{"formula": "amorphous O0.6667Ti0.3333", "case": "B interstitial", "xc": "DFT-HSE06", "remark": "this method failed its lab check; a learned potential made the glass; the carrier often lies away from the defect", "site-to-site spread (1σ) of the (+3/+2) transition level above the valence band maximum [eV]": 0.16, "site-to-site spread (1σ) of the (+2/+1) transition level above the valence band maximum [eV]": 0.14, "site-to-site spread (1σ) of the (+3/+1) transition level above the valence band maximum [eV]": 0.12}